Simulation summary

1. H-decorated B_Si near the interface of SiO2 on Si(001), interface model 3, d_int = 7.7 Å (in Si, from interface #1): HISS (remark: one site in one model; not checked against measurements) passivation reaction energy referenced to molecular H2 (E_F at Si mid-gap, negative = exothermic) 0.38 eV
2. W_Ga with added H near the a-Al2O3/a-InGa3Zn2O8 interface, at a depth of 6.4 Å in amorphous InGa3Zn2O8 from interface 1: r2SCAN meta-GGA (remark: one site in one model; includes a wider rearrangement of the stack; an unsure charge correction; not checked against measurements) passivation reaction energy referenced to H2 molecules, with the Fermi level at mid-gap of amorphous InGa3Zn2O8 (negative = exothermic) -1.81 eV
3. oxygen-vacancy–hydrogen complex near the interface of Al2O3-capped GaN(0001), Al2O3/GaN interface #1 (Ga-polar, (0001)), 2.7 Å on the amorphous Al2O3 side: r2SCAN meta-GGA (remark: one site in one model; includes a wider rearrangement of the stack; a lower structure may be missing; the passivant doesn't stay bonded at the defect; its depth differs with its charge; not checked against measurements) passivation reaction energy relative to H2 molecules, with the Fermi level at GaN midgap (negative if exothermic) 0.64 eV
4. a Si vacancy with added 2 H near the interface of Si3N4 on Si(001), 1.2 Å into the Si from interface 1: HISS (remark: one site in one model; includes a wider rearrangement of the stack; the carrier is trapped on other atoms nearby; not checked against measurements) passivation reaction energy referenced to molecular H2 (E_F at Si mid-gap, negative = exothermic) -2.22 eV
5. 2 H added to a regular Si-Si bond near the interface of SiO2 on Si-strained Si0.75Ge0.25(001), distance from interface 1 into the Si0.75Ge0.25: 1.6 Å: r2SCAN meta-GGA (remark: one site in one model; includes a wider rearrangement of the stack; its depth differs with its charge; not checked against measurements) passivation reaction energy relative to H2 molecules, with the Fermi level at Si0.75Ge0.25 midgap (negative if exothermic) 0.19 eV
6. N_O with added H near the a-HfO2/a-InGa3Zn2O8 interface, at a depth of 2.3 Å in amorphous InGa3Zn2O8 from interface 1: HISS (remark: one site in one model; includes a wider rearrangement of the stack; its depth differs with its charge; the passivant doesn't stay bonded at the defect; not checked against measurements) passivation reaction energy referenced to H2 molecules, with the Fermi level at mid-gap of amorphous InGa3Zn2O8 (negative = exothermic) -1.70 eV
7. C_O with added H near the a-HfO2/a-InGaZn4O7 interface, at a depth of 0.2 Å in amorphous HfO2 from interface 1: r2SCAN meta-GGA (remark: one site in one model; includes a wider rearrangement of the stack; an unsure charge correction; its depth differs with its charge; the passivant doesn't stay bonded at the defect; not checked against measurements) passivation reaction energy referenced to H2 molecules, with the Fermi level at mid-gap of amorphous InGaZn4O7 (negative = exothermic) -0.86 eV
8. an O vacancy with added H near the interface of orthorhombic Hf0.5Zr0.5O2(100) on amorphous Al2O3, 0.0 Å into the amorphous Al2O3 from interface 1: r2SCAN meta-GGA (remark: one site in one model; a lower structure may be missing; the passivant doesn't stay bonded at the defect; its depth differs with its charge; not checked against measurements) ΔE_r of passivation by H2 gas (ΔE_r < 0 exothermic), E_F = midgap of orthorhombic Hf0.5Zr0.5O2 -0.53 eV
9. near-interface N–H complex (N on the Ge site) in GeO2/Ge(001), d_int = 4.0 Å (in Ge, from interface #1): HSE06 hybrid DFT (remark: one site in one model; not checked against measurements) passivation reaction energy referenced to molecular H2 (E_F at Ge mid-gap, negative = exothermic) -0.60 eV
10. O dangling bond (backed by three Hf) with added H near the interface of amorphous HfO2 on monolayer WS2, at a depth of 1.5 Å in amorphous HfO2 from interface 2: HISS (remark: one site in one model; a lower structure may be missing; not checked against measurements) passivation reaction energy (negative = exothermic) with H2 molecules as the reservoir, E_F at mid-gap of monolayer WS2 -1.70 eV
11. O-vacancy–H complex near the interface of HfO2 on SiO2 on Si(001) (model 2), d = 1.0 Å from interface 1 (upper Si(001)/a-SiO2 interface) into amorphous SiO2: HISS (remark: one site in one model; not checked against measurements) passivation reaction energy referenced to molecular H2 (E_F at Si mid-gap, negative = exothermic) -0.03 eV